DD-r2SCAN predicts that the Ti interstitial in m-HfO2 (total magnetization (μB): 0 for q = 0, 1 for q = -1) (remark: the spin is unsure; a lower electronic state was found; such values missed their lab check) has a reorganization energy in charge state 0, from the optimized geometry of charge state -1 of 0.88 eV, a HR factor, q = 0, starting at the q = -1 geometry of 40, an effective phonon energy ħΩ in charge state 0, along the 0/-1 configuration coordinate of 16 meV and an effective phonon energy ħΩ in charge state -1, along the 0/-1 configuration coordinate of 23 meV.